Computed values

At the HSE06 (partly with r²SCAN force constants) + T-matrix and Boltzmann transport level, the point defect Se_Ge in diamond-cubic germanium (No. 227) (net charge +1, 1 unpaired e⁻, 1E20 defects/cc, free-carrier scattering omitted) (remark: the same calculation in r2SCAN missed its lab check on dopants that give free carriers; leaves out scattering by the defect's spin or reorientation; from a small supercell, whose images affect the defect strongly) shows a lattice thermal conductivity at room temperature with defect scattering from the mass difference only of 66.3 W/(m K) and a κ_lat at room temperature with the defect modeled as a pure force-constant perturbation of 40.0 W/(m K).
According to RPBE-D3//r²SCAN+rVV10, NiCp2 adsorbed on α-cristobalite SiO2(101) with 2.4 OSiMe3 and 2.4 OH per nm² (molecular adsorption, coverage 0.61 nm⁻²) (remark: not checked against measurements; one of several forms of this termination; at best metastable, as a reacted form is lower in r2SCAN+rVV10) has a ΔE_ads (negative means binding) of -0.47 eV.
At the DFT-LDA level, wurtzite Al0.67Sc0.33N with Ga on 8.33% of the cation sites ((0001) film at +1% biaxial strain, one quasi-random Al28Sc16Ga4N48 cell, uniform polarization reversal through the layered hexagonal structure) (remark: the same calculation in r2SCAN+rVV10 missed its lab check; real films switch at far lower fields) shows an intrinsic coercive field from the maximum slope of the switching path, forward of 15.4 MV/cm and an intrinsic coercive field from max. dE/dP along the path, backward switching of 15.4 MV/cm.
According to r2SCAN meta-GGA, the Rh/Rh via interface, fcc (111) on both sides, with 3.6 F atoms/nm² at the interface (stack order bottom → top, close-packed atomic rows parallel, both electrodes aligned) (remark: this method missed its lab check; an idealized interface; it has moments that may be an artifact) has a lowest work of separation over all cuts of 2.95 J m⁻².
According to HSE06 hybrid DFT, B on Si's site in Si2N2O (Cmc21) (charge +1, spin 1, about C1 symmetry, nucleus: B with 1 O at 1.42 Å and 3 N at 1.53 to 1.65 Å, part of the defect, 1.63 Å from the atom with the most spin) has an e²qQ/h for ¹¹B of -1.07 MHz, an EFG asymmetry (Vxx − Vyy)/Vzz of 0.68, an integrated spin magnetization in the atom's Voronoi volume of -0.024 electrons, a local s-channel spin population (PAW-sphere projection) of -0.007 electrons and a PAW-sphere p spin population of the atom of -0.025 electrons.
At the rev-vdW-DF2 level, an ordered monolayer of the amine C6H7N (R-NH2 → RNH2*, R = phenyl) on bare Co(0001) (4.76 molecules per nm², 2 per cell) shows an average number of bonds to the surface of 1 per molecule and an avg. bond length, adsorbate N to substrate Co of 2.20 Å.
At the DD-r²SCAN level, vacancy-mediated magnesium diffusion on the lanthanum sublattice in hexagonal lanthana (No. 164) (path: the lowest for long-range travel within one plane, charge -4) (remark: the pair may not be bound; a rival form or path lies close; not checked against measurements) shows a migration volume (positive if pressure raises the barrier) of 4.8 Å³, a ∂Em/∂ε_biax in the (001) plane, tensile strain positive of 122 meV/%, a minimum strain derivative of the migration barrier over orientations, uniaxial stress along [100] (tensile strain positive) of -11 meV/% and a highest change in migration barrier per unit tensile strain over all orientations, uniaxial stress along [100] of 57 meV/%.
At the HSE06 on r²SCAN+rVV10 geometries level, a substrate-free ZrO2 film 5 cation layers thick, cut parallel to the (011) plane of the monoclinic P21/c crystal (no adsorbates) (remark: not checked against measurements) shows a surface energy per unit area (mean of both faces) of 1.6 J m⁻², an energy above the bulk monoclinic (P21/c) polymorph of 769.9 meV per cation and a vacuum-level difference ΔE_vac between the two sides (absolute value) of 0.40 eV.
According to RPBE, hcp Os (10-16)[1-210] symmetric tilt grain boundary (remark: the same calculation in r2SCAN missed its lab check) has a specific grain boundary energy of 1.943 J m⁻².
At the r²SCAN+rVV10 level, O2 adsorbed on the bare (111) facet of Ir (molecular adsorption, coverage 0.98 nm⁻²) shows a deformation energy of the surface of 0.24 eV, an adsorbate deformation energy of 0.88 eV, an adsorbate-surface interaction energy E_int at the adsorbed geometry of -2.48 eV, a ΔEc,nl on adsorption (nonlocal dispersion term) of -0.19 eV, a ΔZPE_ads of 0.05 eV and a highest harmonic wavenumber of the adsorbate of 778 cm^-1.
At the DFT-LDA level, perovskite SrTiO3 with 2 substitutional Na_Sr and 1 V_O in 4 formula units (lowest-energy configuration found, zero stress, space group Cm, pseudocubic axes with a ≤ b ≤ c) (remark: the same calculation in PBEsol on the r2SCAN+rVV10 structure missed its lab check) shows an electronic dielectric constant along a of 5.45, an ε∞ along b of 5.07 and a high-frequency dielectric constant along c of 4.80.
At the r²SCAN-D4//ωB97X-D3(BJ) level, the gas-phase dissociative electron attachment e⁻ + HfCp(NMe2)2 → Hf(NMe2)2⁻ + Cp (remark: not checked against measurements) shows a 0 K thermochemical limit for the reaction of 4.14 eV.
At the transition-state theory on HSE06-D3(BJ)//r²SCAN+rVV10 (no better than guessing on published processes) level, the initial uptake of tricarbonyl(trimethylenemethane)ruthenium after the inhibitor acetic acid (100 Pa; a full layer wherever it stays) on MoO3 (amorphous, OH: 4.1 nm⁻², Mo native oxide model) vs SiO2 (amorphous, OH: 4.1 nm⁻²) (10 Pa precursor partial pressure) (remark: r2SCAN+rVV10 missed its lab check on sticking probabilities; first steps on ideal surfaces, not a film's selectivity; one patch of a glass that a learned potential made; the reference surface relaxed to a lower form; the slab has a lower form; this approach missed its lab check on selectivity; uptake on SiO2 may be too high; uptake on oxidised Mo is rough) shows a decades of uptake selectivity, oxidised Mo over SiO2, at 150 °C of 2.8 and a decades of uptake selectivity, oxidised Mo over SiO2, at 250 °C of 2.5.
At the ωB97M-V without VV10//ωB97X-D3(BJ) level, gaseous WF6 (name: tungsten hexafluoride) (remark: not checked against measurements) shows a static isotropic electronic polarizability α_iso of 6.86 Å³.
According to a collision-limit estimate on PBE0-D3(BJ), the gas-phase reaction PH2(SH) → PH2 + SH (remark: not checked against measurements) has an upper limit of log10 k∞ (k∞ in s⁻¹) at 200 °C of -13.3, an upper limit of log10 k∞ (k∞ in s⁻¹) at 300 °C of -8.0 and an upper limit of log10 k∞ (k∞ in s⁻¹) at 400 °C of -4.2.
According to ωB97M-V//ωB97X-D3(BJ), the breakup of the free negative ion MoF5⁻ into MoF4⁻ and F fragments (remark: not checked against measurements) has an energy of dissociation at 0 K of 4.85 eV.
At the transition-state theory on r²SCAN+rVV10 level, MoCl5 adsorbed on a full inhibitor layer of HCOOH (bound by HCOOH → CHO2* + ½ H2; 7.2 per nm²) on Mo (110), bare (1.54 nm² periodic slab model) (remark: not checked against measurements; each molecule is taken to wait as the bound ion; the adsorbed precursor is ionized, so this holds only at about one per cell; with estimated vibrations) shows an Arrhenius desorption activation energy of the intact molecule at 400 °C of 1.64 eV, a log10 of the pre-exponential factor for molecular desorption in s⁻¹ at 400 °C of 16.8, a lg(k_des/s⁻¹), molecular desorption, T = 250 °C of 1.0, a lg(k_des/s⁻¹), molecular desorption, T = 400 °C of 4.5 and a lg(k_des/s⁻¹), molecular desorption, T = 550 °C of 6.8.
According to r²SCAN+rVV10, one H2O molecule in amorphous Sc2O3 (at one cell's lowest site, centred 2.03 Å from the nearest atom of the undisturbed glass, closest contact H to O 1.34 Å, at rest) (remark: a learned potential made the glass; bonds of the glass change; for the intact gas, which may also react with the glass) has a harmonic vibrational frequency of the guest's highest mode with the glass atoms frozen of 2460 cm^-1, a 2nd highest harmonic frequency of the guest (host atoms fixed) of 1750 cm^-1, a 3rd largest harmonic wavenumber of the guest species with the host immobilized of 1590 cm^-1, a 4th highest harmonic frequency from the guest-only partial Hessian of 1200 cm^-1, a 5th highest harmonic frequency from the guest-only partial Hessian of 1060 cm^-1 and a 6th highest harmonic frequency from the guest-only partial Hessian of 970 cm^-1.
At the HSE06 on r²SCAN geometries level, an O atom (bonded to 1 In and 3 Zn at 1.93 to 2.20 Å) in amorphous In-Ga-Zn oxide (In:Ga:Zn = 5:1:6) (defect-free, quenched sample 2) (remark: such values missed their lab check; a learned potential made the glass) shows a ¹⁷O quadrupolar coupling constant C_Q of -2.43 MHz.
At the HSE06 on r²SCAN geometries level, the full screw dislocation in zinc telluride (ZnTe) (No. 216) (Burgers vector 1/2⟨110⟩, line along ⟨110⟩, core structure: shuffle set, in the middle of a six-membered ring, dipole array with cores 21 Å apart) (remark: the same calculation in r2SCAN missed its lab check) shows an excess core energy per unit length over the most stable r2SCAN core structure of 0.011 eV/Å.
At the B2GP-PLYP-D3(BJ)//ωB97X-D3(BJ) level, the gas-phase dissociation TiCl3(O2CH) → TiCl3 + O2CH (remark: not checked against measurements) shows a D_0 of 4.30 eV.
According to DFT (PBEsol), the interfacial fluorine interstitial in coincidence-matched CoSi2(111)/3C-SiC(111) with Si termination on both slabs (one solute atom per 1.10 nm², with SiC strained 1.5% and 1.5% to fit a 9:13 surface-cell match at 13.9° rotation) (remark: the same calculation in r2SCAN missed its lab check; an idealized interface, with no sites tried inside the SiC; includes a transfer of charge that parted faces wouldn't have) has a Rice-Wang embrittlement energy per solute atom, signed negative for embrittlers and positive for cohesion enhancers, solute ending up on the SiC fracture surface of -3.29 eV.
According to optB88-vdW//rev-vdW-DF2, AlH3* + ScCl3* → AlH3Cl* + ScCl2* on Al3Sc(111) (Al/Sc termination) (remark: this method puts whole depositions too far uphill) has a surface reaction energy ΔE, each adsorbate in its own cell of 1.02 eV.
According to RPBE on r²SCAN geometries, the C PKA in carbon (C) (No. 227) (single 56.3 eV recoil along [-1 -0.48 0.9] in a 184-atom cell at 0 K, 4-fold C coordination, launched 16° from the vector to a bonded neighbour, initial line of flight passing 0.4 Å from the C atom 1.5 Å ahead) (remark: not checked against measurements) has a trajectory maximum of E_pot − E_pot(perfect crystal) of 44.41 eV.
According to RPBE-D3//r²SCAN+rVV10, Si2Cl6 on H-terminated Si0.5Ge0.5(100)-(2×1), with one H per dimer atom (molecular adsorption, coverage 0.82 nm⁻²) (remark: not checked against measurements; one random arrangement of the alloy) has a ΔE_ads (negative means binding) of -0.46 eV.
At the binary-encounter-Bethe (BEB) theory on Hartree-Fock orbitals with an ωB97M-V threshold level, gaseous H2S2 (name: disulfane) (remark: not checked against measurements) shows a total electron-impact ionization cross section Q_ion(100 eV) of 7.54 Å², a total electron-impact ionization cross section Q_ion(200 eV) of 5.62 Å², a total electron-impact ionization cross section Q_ion(500 eV) of 3.14 Å² and a total electron-impact ionization cross section Q_ion(1000 eV) of 1.86 Å².
At the r²SCAN with semicore states level, an In atom (bonded to 5 O at 2.11 to 2.15 Å) in low-density non-crystalline InGaZnO4 (mass density 5.53 g/cm³) (pristine structure from quench run 6) (remark: such values missed their lab check, which had only other elements; a learned potential made the glass) shows a ¹¹⁵In nuclear quadrupole coupling constant (C_Q) of 216 MHz.
At the optB88-vdW//rev-vdW-DF2 level, the reaction CHCHCHCHC* + O* → CHCCHCHC* + OH* on W(110) (remark: not checked against measurements) shows a surface reaction energy ΔE, each adsorbate in its own cell of 0.50 eV.
According to r²SCAN-D4//ωB97X-D3(BJ), the polar dissociation of an isolated Ni(PF3)2 molecule to Ni(PF3)⁺ and PF3⁻ by electron impact (remark: not checked against measurements; the double hybrid and the other functionals disagree) has a 0 K thermochemical limit for the reaction of 9.78 eV.
According to PBEsol on r²SCAN+rVV10 geometries, B substituting for Al at the 180° domain wall on (21-30) in wurtzite AlN (IDB*, 1 kink/2½ cells, kinks shift with the DW step, ε_biaxial = +4% ⊥ polar axis, q = 0, 1 defect/83 Å² of DW) (remark: not checked against measurements) has a domain-wall step barrier through the defect, easier direction of 0.559 eV, an Ea for the wall step through the defect, harder direction of 0.584 eV, an overall energy barrier for the domain wall to pass the defect, easier direction of 0.674 eV, an overall barrier to wall passage through the defect, higher-barrier direction of 0.674 eV and an intrinsic domain-wall motion barrier (no defect) for the same wall area of 0.581 eV.
At the rev-vdW-DF2//r²SCAN+rVV10 level, the ligand transfer O* + SiF4 → O-SiF3* + F*, which hands F to a top Zn atom (originally bonded to 3 O) on pristine wurtzite ZnO(10-10) (in-plane supercell area: 1.34 nm2) (remark: not checked against measurements) shows an energy of adsorption before the reaction step (negative if bound) of -1.51 eV and an energy of the product relative to the separated reactants of -1.12 eV.
According to HSE06 hybrid DFT, Mg on Ga's site with added H near the interface of amorphous SiO2 on amorphous InGaZnO4 (model 2) (3.9 Å into the amorphous InGaZnO4 from interface 1) (remark: one site in one model; a metastable level; the glass itself may hold the carrier; this method missed its lab check) has an ε(+1/0) − E_VBM, a-InGaZnO4 of 0.46 eV.